{"formula": "tetragonal ZrO₂", "xc": "PBEsol", "low-frequency dielectric constant": 50.0, "observed": "static permittivity = 26 (tetragonal, ceramic, 298 K, at 100 kHz)"}